Computed values

aqueous-phase [Ce(H3SiO4)2(H2O)6]+ (square antiprismatic, doublet, ligand bound by 2 O, protonated at O ×6; ligand, in any protonation state: silicate) was studied in ωB97M-V/SMD//B3LYP-D4 with no outer waters, where its lowest cerium–ligand O Wiberg bond order equals 0.58, its highest Wiberg index of the Ce–O bonds to the ligand equals 0.63, its smallest Ce–O(water) Wiberg bond index (WBI) equals 0.18 and its max Wiberg BO for Ce–aqua bonds equals 0.29.